First-principles data

formula, symmetry, functional, remark, result
HfNi2B2, I4/mmm, PET-OMat-S (machine-learned potential), -, C44 158.6 GPa; Poisson's ratio (Voigt–Reuss–Hill average) 0.259; longitudinal wave velocity of the polycrystalline aggregate 6.367 km s⁻¹; transverse wave speed c_T in a polycrystalline solid 3.629 km s⁻¹; Debye temperature from elastic constants 552.4 K
Ta6V7, R-3m, PET-OMat-S (machine-learned potential), -, C44 52.54 GPa; Poisson's ratio (Voigt–Reuss–Hill average) 0.368; longitudinal wave velocity of the polycrystalline aggregate 4.647 km s⁻¹; transverse wave speed c_T in a polycrystalline solid 2.123 km s⁻¹; Debye temperature from elastic constants 284.2 K
Hf2SnS6, P-31m, PET-OMat-S+D3(BJ) (machine-learned potential), -, C44 13.29 GPa; Poisson's ratio (Voigt–Reuss–Hill average) 0.247
TaTi5, P6/mmm, PET-OMat-S (machine-learned potential), -, C44 28.25 GPa; largest normal-mode wavenumber at the simulation cell's Brillouin-zone center 287.3 1/cm; mixing energy relative to Ti and Ta in the P6/mmm structure -2.957 meV/atom; Poisson's ratio (Voigt–Reuss–Hill average) 0.339; longitudinal wave velocity of the polycrystalline aggregate 5.172 km s⁻¹; transverse wave speed c_T in a polycrystalline solid 2.554 km s⁻¹
Hf6ZrTi2, P6/mmm, MACE-MPA-0 (machine-learned potential), -, C44 55.56 GPa; Poisson's ratio (Voigt–Reuss–Hill average) 0.291; longitudinal wave velocity of the polycrystalline aggregate 4.345 km s⁻¹; transverse wave speed c_T in a polycrystalline solid 2.359 km s⁻¹; Debye temperature from elastic constants 282.5 K
Ir2PtCo3, P4/mmm, DFT (r2SCAN), doubtful, C44 140.8 GPa; Poisson's ratio (Voigt–Reuss–Hill average) 0.294; longitudinal wave velocity of the polycrystalline aggregate 4.972 km s⁻¹; transverse wave speed c_T in a polycrystalline solid 2.686 km s⁻¹; Debye temperature from elastic constants 378.1 K
KRhF6, R-3m, SevenNet-l3i5 (machine-learned potential), -, C44 2.41 GPa; Poisson's ratio (Voigt–Reuss–Hill average) 0.402; longitudinal wave velocity of the polycrystalline aggregate 2.437 km s⁻¹; transverse wave speed c_T in a polycrystalline solid 0.985 km s⁻¹; Debye temperature from elastic constants 132.4 K
YIr2GaSi, P4/nmm, PET-OMat-S (machine-learned potential), -, C44 48.51 GPa; Poisson's ratio (Voigt–Reuss–Hill average) 0.366; longitudinal wave velocity of the polycrystalline aggregate 4.505 km s⁻¹; transverse wave speed c_T in a polycrystalline solid 2.068 km s⁻¹; Debye temperature from elastic constants 267.6 K
MnGaAl2, I4/mmm, PET-OMat-S (machine-learned potential), -, C44 59.61 GPa; Poisson's ratio (Voigt–Reuss–Hill average) 0.236; longitudinal wave velocity of the polycrystalline aggregate 6.191 km s⁻¹; transverse wave speed c_T in a polycrystalline solid 3.639 km s⁻¹; Debye temperature from elastic constants 495.4 K
Sr2RuCuO6, I4/m, MACE-MPA-0 (machine-learned potential), -, C44 40.42 GPa; Poisson's ratio (Voigt–Reuss–Hill average) 0.356; longitudinal wave velocity of the polycrystalline aggregate 5.391 km s⁻¹; transverse wave speed c_T in a polycrystalline solid 2.548 km s⁻¹; Debye temperature from elastic constants 367.8 K
TiNi4Al5, P4/mmm, MEAM (force field), doubtful: it relaxed to a cell whose proportions differ from the given one's by over 8%, C44 104.7 GPa; Poisson's ratio (Voigt–Reuss–Hill average) 0.282; longitudinal wave velocity of the polycrystalline aggregate 6.958 km s⁻¹; transverse wave speed c_T in a polycrystalline solid 3.832 km s⁻¹; Debye temperature from elastic constants 541.5 K
ZrV3Mo2N6, P3m1, MACE-MPA-0 (machine-learned potential), -, C44 138.9 GPa; Poisson's ratio (Voigt–Reuss–Hill average) 0.315
Cu3AgGe4P4S4, R3m, DFT-PBEsol, -, C44 34.49 GPa; largest normal-mode wavenumber at the simulation cell's Brillouin-zone center 389.4 1/cm; excess enthalpy over a mechanical mixture of R3m CuGePS and R3m AgGePS 10.09 meV/atom; Poisson's ratio (Voigt–Reuss–Hill average) 0.322; longitudinal wave velocity of the polycrystalline aggregate 5.299 km s⁻¹; transverse wave speed c_T in a polycrystalline solid 2.715 km s⁻¹
ordered ZnS0.5Te0.5, I-42d, SG4, -, C44 38.68 GPa; Poisson's ratio (Voigt–Reuss–Hill average) 0.308; longitudinal wave velocity of the polycrystalline aggregate 4.364 km s⁻¹; transverse wave speed c_T in a polycrystalline solid 2.299 km s⁻¹; Debye temperature from elastic constants 268.6 K
In2Ga2N3As, P3m1, SevenNet-0 (machine-learned potential), -, C44 24.81 GPa; Poisson's ratio (Voigt–Reuss–Hill average) 0.343; longitudinal wave velocity of the polycrystalline aggregate 4.373 km s⁻¹; transverse wave speed c_T in a polycrystalline solid 2.138 km s⁻¹; Debye temperature from elastic constants 279.2 K
YTaN2, R-3m, PET-OMat-S (machine-learned potential), -, C44 167.2 GPa; Poisson's ratio (Voigt–Reuss–Hill average) 0.249; longitudinal wave velocity of the polycrystalline aggregate 6.398 km s⁻¹; transverse wave speed c_T in a polycrystalline solid 3.700 km s⁻¹; Debye temperature from elastic constants 530.0 K
Co4Ni, I4/m, PET-OMat-S (machine-learned potential), -, C44 139.2 GPa; Poisson's ratio (Voigt–Reuss–Hill average) 0.263; longitudinal wave velocity of the polycrystalline aggregate 5.719 km s⁻¹; transverse wave speed c_T in a polycrystalline solid 3.241 km s⁻¹; Debye temperature from elastic constants 484.9 K
La4AgAl, P4/mmm, MACE-MPA-0 (machine-learned potential), -, C44 17.77 GPa; Poisson's ratio (Voigt–Reuss–Hill average) 0.343; longitudinal wave velocity of the polycrystalline aggregate 2.884 km s⁻¹; transverse wave speed c_T in a polycrystalline solid 1.410 km s⁻¹; Debye temperature from elastic constants 150.2 K
AgCuF6, R-3, DFT-PBEsol, -, C44 33.47 GPa; max. atomic spin moment m_s 0.613 μ_B; Poisson's ratio (Voigt–Reuss–Hill average) 0.149; longitudinal wave velocity of the polycrystalline aggregate 3.543 km s⁻¹; transverse wave speed c_T in a polycrystalline solid 2.275 km s⁻¹; Debye temperature from elastic constants 313.0 K
BaAg4As2, P42/mnm, PET-MAD-S 1.6 (machine-learned potential), -, C44 28.30 GPa; Poisson's ratio (Voigt–Reuss–Hill average) 0.319; longitudinal wave velocity of the polycrystalline aggregate 3.494 km s⁻¹; transverse wave speed c_T in a polycrystalline solid 1.802 km s⁻¹; Debye temperature from elastic constants 215.6 K
MgRh4In3, I4/mmm, SevenNet-0 (machine-learned potential), -, C44 61.17 GPa; Poisson's ratio (Voigt–Reuss–Hill average) 0.377
Mg2LaInSi, I4mm, PET-OMAD-S (machine-learned potential), -, C44 32.36 GPa; Poisson's ratio (Voigt–Reuss–Hill average) 0.290; longitudinal wave velocity of the polycrystalline aggregate 4.441 km s⁻¹; transverse wave speed c_T in a polycrystalline solid 2.415 km s⁻¹; Debye temperature from elastic constants 280.6 K
LaSc2NO2, P-3m1, SevenNet-l3i5 (machine-learned potential), -, C44 76.86 GPa; Poisson's ratio (Voigt–Reuss–Hill average) 0.288; longitudinal wave velocity of the polycrystalline aggregate 6.532 km s⁻¹; transverse wave speed c_T in a polycrystalline solid 3.564 km s⁻¹; Debye temperature from elastic constants 499.6 K
Ca8AuBi5, I-4, MACE-MPA-0+D3(BJ) (machine-learned potential), -, C44 9.51 GPa; Poisson's ratio (Voigt–Reuss–Hill average) 0.325
Pd7CuP2, I4/mmm, DFT-PBEsol, -, C44 55.01 GPa; Poisson's ratio (Voigt–Reuss–Hill average) 0.357; longitudinal wave velocity of the polycrystalline aggregate 5.169 km s⁻¹; transverse wave speed c_T in a polycrystalline solid 2.437 km s⁻¹; Debye temperature from elastic constants 335.2 K
W4C3, R-3m, PET-OMat-S (machine-learned potential), -, C44 163.2 GPa; Poisson's ratio (Voigt–Reuss–Hill average) 0.294; longitudinal wave velocity of the polycrystalline aggregate 5.746 km s⁻¹; transverse wave speed c_T in a polycrystalline solid 3.103 km s⁻¹; Debye temperature from elastic constants 457.7 K
Hg3STe2, I-4m2, PET-OMat-S (machine-learned potential), -, C44 18.08 GPa; Poisson's ratio (Voigt–Reuss–Hill average) 0.346; longitudinal wave velocity of the polycrystalline aggregate 2.686 km s⁻¹; transverse wave speed c_T in a polycrystalline solid 1.304 km s⁻¹; Debye temperature from elastic constants 135.5 K
ordered ScTe0.5Se0.5, P63/mmc, PET-OMat-S (machine-learned potential), -, C44 58.14 GPa; Poisson's ratio (Voigt–Reuss–Hill average) 0.266; longitudinal wave velocity of the polycrystalline aggregate 4.785 km s⁻¹; transverse wave speed c_T in a polycrystalline solid 2.703 km s⁻¹; Debye temperature from elastic constants 315.8 K
IrIn2O6, P42/mnm, DFT-PBEsol, doubtful, C44 66.22 GPa; Poisson's ratio (Voigt–Reuss–Hill average) 0.375
Rb2GeF6 (rubidium hexafluorogermanate), P-3m1, SevenNet-0 (machine-learned potential), -, C44 5.71 GPa; Poisson's ratio (Voigt–Reuss–Hill average) 0.313; longitudinal wave velocity of the polycrystalline aggregate 2.875 km s⁻¹; transverse wave speed c_T in a polycrystalline solid 1.500 km s⁻¹; Debye temperature from elastic constants 194.2 K
ordered Ta0.8Nb0.2C, I4/m, SevenNet-l3i5 (machine-learned potential), -, C44 115.2 GPa; Poisson's ratio (Voigt–Reuss–Hill average) 0.287; longitudinal wave velocity of the polycrystalline aggregate 6.429 km s⁻¹; transverse wave speed c_T in a polycrystalline solid 3.513 km s⁻¹; Debye temperature from elastic constants 519.9 K
Hf2NiAg3, P4mm, PET-OMat-S (machine-learned potential), -, C44 56.28 GPa; Poisson's ratio (Voigt–Reuss–Hill average) 0.355